[AM05] rock-salt ZrN in Fm-3m, C substituting for N, 1 in 16: density of states within about 0.4 eV of the Fermi level = 0.320 states/eV per atom